First-principles data

Calculations on the H interstitial near the SiO2/4H-SiC(11-20) interface (1.8 Å from interface 1 in a-SiO2, bonded to 1 O for q = +1 and to 1 O for q = -1) with HSE06 hybrid DFT (remark: one site in one model; a metastable level; the H stays a proton, with its electrons on the stack's own atoms; this method missed its lab check) yield an E_opt(0 → -1) above EV of 4H-SiC of 2.23 eV, a relaxation energy after the vertical transition from charge 0 to -1 of 0.76 eV, an E_opt(-1 → 0) above EV of 4H-SiC of 0.81 eV, a relaxation energy after the vertical transition from charge -1 to 0 of 0.66 eV and a 1D configuration coordinate offset ΔQ, charge states 0/-1 of 1.6 amu^½ Å.